Computed values

MS1 predicts that Nb2 Pt1 Se6 in C2/m (remark: doubtful: it includes the strain energy of another functional's geometry) has a ΔE_f of -0.62 eV per atom.
HSE06+D3(BJ) predicts that 2H-NbS2 in P63/mmc (started as trigonal prismatic (2H)) has a ΔE_f of -1.25 eV per atom. In experiments on NbS2 (phase not stated), the formation enthalpy is -356 kJ/mol, or -1.23 eV/atom (298.15 K).
HSE predicts that Al5 Ni2 Zr1 in I4/mmm has a ΔE_f of -0.68 eV per atom.
r²SCAN gives As1 Ba2 Bi1 O2 Te3 in Cm a ΔE_f of -1.52 eV per atom.
rev-vdW-DF2 predicts that Se3 Sn3 Te5 V1 in P3m1 has a ΔE_f of -0.12 eV per atom.
PET-OMat-S+D3(BJ) (machine-learned potential) gives Hg3Zn3S4Se2 in P3m1 a ΔE_f of -0.45 eV per atom.
GGA-PBEsol gives Ag1 La2 Li1 O2 Te2 in P-4m2 a ΔE_f of -2.14 eV per atom.
GGA-PBEsol gives Ni7 Ta1 in C2/m (FM) a ΔE_f of -0.18 eV per atom.